Computed values

Within PBEsol on r2SCAN geometries, Hf in solid solution in trigonal tungsten hemicarbide (W2C) (space group P-31m, No. 162) (Δμ_i ≤ 0 and vacancy E_f ≥ 0 as the only bounds on the rich limits, no limits from other compounds) (remark: the same calculation in r2SCAN missed its lab check) is found to have a W-rich equilibrium activation enthalpy of diffusion via V_W, with its most stable site as the zero of energy of 4.97 eV and an equilibrium activation energy for diffusion by the W vacancy mechanism, relative to its most stable site (C-rich limit) of 4.87 eV.